DFT results

With r2SCAN+rVV10//rev-vdW-DF2, we obtain for Al(CH<sub>3</sub>)I<sub>2</sub>/Al<sub>3</sub>Ta(110) (Al-terminated) (remark: the same calculation in rev-vdW-DF2 missed its lab check on binding energies) a harmonic Gibbs free energy of adsorption at 10 Pa and 200 °C of -0.91 eV, a harmonic Gibbs free energy of adsorption at 10 Pa and 300 °C of -0.63 eV and a harmonic Gibbs free energy of adsorption at 10 Pa and 400 °C of -0.36 eV.